Calculations on AgAu4Sb in Cmmm with r²SCAN yield an avg. Bader charge (Ag) of 0.26 e, an avg. Bader charge (Au) of -0.23 e and an avg. Bader charge (Sb) of 0.67 e.
With r2SCAN+rVV10, we obtain for C11H10N2O2 in Cc an avg. Bader charge (C) of 0.38 e, an avg. Bader charge (H) of 0.08 e, an avg. Bader charge (O) of -1.18 e and an avg. Bader charge (N) of -1.28 e.
With r2SCAN+rVV10, we obtain for Sb(N3)3 in P-1 an avg. Bader charge (Sb) of 1.87 e and an avg. Bader charge (N) of -0.21 e.
With r²SCAN, we obtain for Sr2ZnSn3 in Pmm2 an avg. Bader charge (Sr) of 1.38 e, an avg. Bader charge (Zn) of -0.30 e and an avg. Bader charge (Sn) of -0.82 e.
With r2SCAN+rVV10, we obtain for ScPaSe4 in C2/m an avg. Bader charge (Sc) of 1.80 e, an avg. Bader charge (Pa) of 2.16 e and an avg. Bader charge (Se) of -0.99 e.
With r²SCAN, we obtain for BaIr2Zn3 in Cmcm an avg. Bader charge (Ba) of 1.26 e, an avg. Bader charge (Ir) of -0.99 e and an avg. Bader charge (Zn) of 0.24 e.
Calculations on C15H14Br2O4 in P-1 with r2SCAN+rVV10 yield an avg. Bader charge (C) of 0.27 e, an avg. Bader charge (H) of 0.05 e, an avg. Bader charge (O) of -1.15 e and an avg. Bader charge (Br) of -0.10 e.
With r²SCAN, we obtain for In12Ga6Ge in R-3 an avg. Bader charge (In) of 0.08 e, an avg. Bader charge (Ga) of -0.10 e and an avg. Bader charge (Ge) of -0.35 e.
With r2SCAN+rVV10, we obtain for CH2N5Rb in Pnma an avg. Bader charge (Rb) of 0.88 e, an avg. Bader charge (C) of 1.52 e, an avg. Bader charge (N) of -0.66 e and an avg. Bader charge (H) of 0.46 e.
Calculations on LiLuOSe in P4/nmm with r²SCAN yield an avg. Bader charge (Li) of 0.86 e, an avg. Bader charge (Lu) of 2.14 e, an avg. Bader charge (O) of -1.41 e and an avg. Bader charge (Se) of -1.59 e.
With r²SCAN, we obtain for Y4IrAl12 in Im-3m an avg. Bader charge (Y) of 1.39 e, an avg. Bader charge (Ir) of -4.22 e and an avg. Bader charge (Al) of -0.11 e.
With r²SCAN, we obtain for Ca3Pt4Ge4 in Immm an avg. Bader charge (Ca) of 1.39 e, an avg. Bader charge (Pt) of -0.94 e and an avg. Bader charge (Ge) of -0.10 e.